First-principles data

[ωB97M-V//ωB97X-D3(BJ)] the gas-phase dissociative ionization e⁻ + CHFCl → CHCl + F⁺ + 2 e⁻ (remark: not checked against measurements; a ground state's spin is unsure): thermochemical threshold energy at 0 K = 22.23 eV
[HSE06 on r2SCAN geometries] low-density a-InGaZnO4 (ρ = 5.53 g/cm³), O atom (bonded to 1 In, 1 Ga and 2 Zn; to 1 In, 1 Ga and 1 Zn without the defect; 2.52 Å from the defect) at an O vacancy holding two H (charge +2; as one H on metal and a hydroxyl; the missing O was bonded to 1 Ga and 2 Zn; nearest metals Ga at 2.1 Å, Zn at 2.2 Å, Zn at 2.5 Å, Zn at 3.3 Å and Ga at 3.9 Å) (remark: such values missed their lab check; a learned potential made the glass; the sign means little, as η is near 1): quadrupole coupling C_Q of ¹⁷O = 2.70 MHz
[r2SCAN+rVV10] (0001)-oriented β-Si3N4 with 6.0 NH2 and 6.0 NH surface species per nm², band of the scissor of NH2 bonded to Si (6 modes per cell) at the reacting site before the step N-MoF5* + NH3 → N-MoF4(NH2)* + HF (earlier: MoF6 binds at N-H and loses F as HF; one surface proton had also moved), 1.5 nm² cell (remark: such values missed their lab check in r2SCAN+rVV10): harmonic wavenumber (intensity-weighted mean) = 1550 cm-1, harmonic wavenumber with D in place of H = 1159 cm-1
[r2SCAN + T-matrix and Boltzmann transport] bixbyite In2O3, Sb substitutional on In, S6-symmetric In site, charge +2, no free-carrier scattering, 1e20 defects/cm³ (remark: this method missed its lab check on dopants that give free carriers): lattice thermal conductivity at 300 K (with only the defect's mass change) = 13.4 W/(m K)
[a collision-limit estimate on ωB97M(2)//PBE0-D3(BJ)] gas-phase reaction SiF3(OEt) → SiF3 + OEt (remark: not checked against measurements): log10 of an upper bound on the high-pressure rate constant in s⁻¹ (200 °C) = -38.2, log10 of an upper bound on the high-pressure rate constant in s⁻¹ (300 °C) = -28.1, log10 of an upper bound on the high-pressure rate constant in s⁻¹ (400 °C) = -21.0
[harmonic transition-state theory on r2SCAN+rVV10//rev-vdW-DF2] the reaction AlHI* → AlI* + H* on Al-terminated Al3Ti(110) (remark: the same calculation in rev-vdW-DF2 missed its lab check on barriers): log10 of the forward rate constant in s⁻¹ (200 °C) = 9.3, log10 of the forward rate constant in s⁻¹ (300 °C) = 10.1, log10 of the forward rate constant in s⁻¹ (400 °C) = 10.6, log10 of the backward rate constant in s⁻¹ (300 °C, per site at unit coverages) = 10.4
[r2SCAN meta-GGA] Ru (Fm-3m), in tension along [111], other stresses relaxed: Young's modulus (at small strain) = 610 GPa
[optB88-vdW//rev-vdW-DF2] fragmentation of surface-bound Rh(cyclo[C(CH2)CHCHCHCH])(chd) into Rh(chd) and cyclo[C(CH2)CHCHCHCH] adsorbates on rhodium (111), chd: 1,3-cyclohexadiene (remark: this method puts whole depositions too far uphill): reaction energy (each species adsorbed separately) = -0.29 eV
[r2SCAN meta-GGA] a-In-Zn-O (cation ratio In:Zn = 2:1), O atom (bonded to 3 In; 2.88 Å from the defect) at interstitial H (charge +1; as a hydroxyl; nearest metals In at 2.4 Å, In at 2.7 Å, In at 2.8 Å, In at 2.9 Å and In at 3.3 Å) (remark: such values missed their lab check; a learned potential made the glass): quadrupole coupling C_Q of ¹⁷O = 3.94 MHz, field-gradient asymmetry η = 0.83
[rev-vdW-DF2//r2SCAN+rVV10] native oxide of Co metal (wurtzite CoO(0001) model, 5.7 bridging OH groups per nm²), reaction Ru(EtCp)2 → C14H17Ru* + H* (by C-H scission, and then H2O leaves to the gas; Ru(EtCp)2 = bis(ethylcyclopentadienyl)ruthenium) at a full inhibitor layer of acetylacetone (enol) (bound by Hacac + OH* → C5H7O2* + H2O; 2.8 per nm²), 1.40 nm² cell (remark: not checked against measurements; from a constrained structure, not a true saddle; other bonds change too; the highest top is that of the by-product's leaving; the true top may be higher; this method nearly closes the oxide's gap): transition-state energy (relative to the separated reactants) = 2.37 eV, activation barrier (from the adsorbed state) = 3.06 eV, energy of an earlier top, at which the bonds change (relative to the separated reactants) = 1.70 eV
[optB88-vdW//r2SCAN+rVV10] disordered RuO2 layer on Ru(0001), with 3.8 OH per nm² (a model of ruthenium's native oxide), reaction MoOCl4 → MoOCl3* + Cl*, 1.57 nm² cell (remark: not checked against measurements; its electronic state is in doubt; one patch of a glass that a learned potential made): reaction energy (from the separated reactants to the adsorbed products, with the surface annealed) = -1.83 eV
[r2SCAN meta-GGA] Ba-Ta co-doped m-Hf0.5Zr0.5O2 (P21/c), 6.25 cat% Ba and 12.5 cat% Ta, stress-free, one quasi-random Hf13Zr13Ta4Ba2O64 cell (remark: not checked against measurements; the monoclinic phase is strongly distorted): mean optical permittivity = 4.71
[CCSD(T)//ωB97X-D3(BJ)] dissociative electron capture by gaseous GeCl2(NH2) to give GeCl(NH2)⁻ and atomic chlorine (remark: not checked against measurements): thermochemical threshold energy at 0 K = 1.35 eV
[DFT-LDA] Ge-doped rutile TiO2 (1 Ge replacing Ti in 8 formula units), (101) film clamped to the lattice of SnO2, space group P1, the ideal rutile cell's axes (remark: the same calculation in r2SCAN+rVV10 missed its lab check; the cell is polar, so this may be a frozen ferroelectric's response; r2SCAN+rVV10 missed a lab check of how strain shifts anatase's soft mode; undoped rutile TiO2 comes out much too soft): soft-mode frequency along a = 74 cm-1, soft-mode frequency along b = 80 cm-1, soft-mode frequency along c = 130 cm-1, soft-mode share of the ionic permittivity along a = 0.13, soft-mode share of the ionic permittivity along b = 0.11, soft-mode share of the ionic permittivity along c = 0.23
[r2SCAN ΔSCF on r2SCAN+rVV10 geometries] clean, distorted cubic TaN(100) surface, O atom (bonded to C, and to Ta of the surface) of intact adsorbed acetic acid, coverage 0.65 per nm² (remark: its lab check passed, but had no case like this; the thin slab distorts; the surface is metastable, as it has a lower form; the slab is probably too thin, so it may be 0.4 eV off; at best metastable, as a reacted form is lower): core-level O 1s binding energy (from the Fermi level, calibrated to one measured line) = 531.81 eV
[optB88-vdW//rev-vdW-DF2] CH3CH(CH3)NC(CH3)(O)NC(CH3)CH3/Co(0001) (remark: the same calculation in rev-vdW-DF2 missed its lab check): formation energy (against CH4(g), NH3(g), H2O(g) and H2(g)) = 6.54 eV
[PBEsol + Landauer transport] the antiphase boundary on (0 1 1) with displacement vector 1/2[1 0 0] in fluorite CoSi2 (remark: the same calculation in r2SCAN missed its lab check on pure metals' clean boundaries): specific resistance = 1.27 fΩ m², mean electron reflection probability = 50.6 %, Landauer conductance per area = 0.3975 ×10¹⁵ S/m²
[r2SCAN meta-GGA] HfZrO4 (Pc), Si on Hf's site next to interstitial H, polar orthorhombic phase, Hf and Zr in alternate (001) planes, charge -1, C1 symmetry, atom: the defect's Si, with 1 H and 3 O as neighbours: single-atom (Einstein) wavenumber (stiffest axis, with all other atoms held) = 679 cm-1, single-atom (Einstein) wavenumber (middle axis, with all other atoms held) = 617 cm-1, single-atom (Einstein) wavenumber (softest axis, with all other atoms held) = 577 cm-1
[r2SCAN+rVV10] standard-density a-SiO2 network prepared by the bond-switch technique, one NH3 molecule, at one cell's lowest site, centred 2.28 Å from the nearest atom of the undisturbed glass, closest contact N to Si 2.01 Å (remark: not checked against measurements; the glass is a bond-switching model): solution energy (from the free gas, negative if bound) = -0.65 eV, zero-point correction to the solution energy = 0.16 eV
[detailed balance with unit sticking on optB88-vdW//rev-vdW-DF2] Sc(N(CH3)2)3 adsorbed on Al/Sc-terminated Al3Sc(111) (remark: the same calculation in rev-vdW-DF2 missed its lab check on binding energies): log10 of the desorption rate constant in s⁻¹ (200 °C) = -10.4, log10 of the desorption rate constant in s⁻¹ (300 °C) = -5.1, log10 of the desorption rate constant in s⁻¹ (400 °C) = -1.4
[rev-vdW-DF2//r2SCAN+rVV10] clean Si(001)-2×1, with one As atom just under the site, reaction BH3(g) → BH2* + H* (dissociative adsorption) at the two atoms of one dimer (bare Si and bare Si), 2.36 nm² cell (remark: r2SCAN+rVV10 missed its lab check on barriers): activation barrier (from the adsorbed state) = 0.08 eV, transition-state energy (relative to the separated reactants) = -1.68 eV, reverse barrier = 0.06 eV
[r2SCAN-D4//PBE0-D3(BJ)] gas-phase reaction SiH2Br2 → SiBr2 + H2 (remark: the same calculation in ωB97M-V missed its lab check): activation enthalpy at 298 K (one step) = 273.7 kJ/mol
[r2SCAN meta-GGA] 4H-SiC, complex of a Si-site vacancy and a N substitutional on C, in its lowest form at each charge (remark: not checked against measurements): relaxation volume (charge -1, Fermi level at the valence band top) = 0.1 Å³, relaxation volume (charge -1, Fermi level at the conduction band bottom) = -0.3 Å³, slope of the formation energy with tensile biaxial strain in the (001) plane (charge -1, Fermi level at the valence band top) = -3 meV/%, slope of the formation energy with tensile strain under uniaxial stress along [100] (charge -1, Fermi level at the valence band top, minimum over orientations) = -25 meV/%, slope of the formation energy with tensile strain under uniaxial stress along [100] (charge -1, Fermi level at the valence band top, maximum over orientations) = 46 meV/%
[HSE06 hybrid DFT] diamond cubic Si, complex of the Li interstitial and a single vacancy, net spin 2 μB at charge +1 and 3 μB at charge 0 (remark: the spin is unsure; other motions may carry the capture; one vibration describes it poorly; such barriers missed their lab check, and real ones can be far lower): Marcus capture barrier (electron capture at charge +1) = 0.86 eV